DFT results

| Crystal | System | Theory | Result |
|---|---|---|---|
| CH on CHC-precovered Rh(111) (3.0 CHC/nm²) | 1.01 nm² surface supercell | rev-vdW-DF2 | shortest bond from adsorbate C to surface Rh 1.97 Å; C-H bond length within the adsorbate 1.10 Å |
| cyclo[CH2CH2CHCHCH] adsorbed on Al/Rh-terminated RhAl(110) | - | rev-vdW-DF2 | shortest bond from adsorbate C to surface Rh 2.20 Å; longest C-C bond length within the adsorbate 1.56 Å |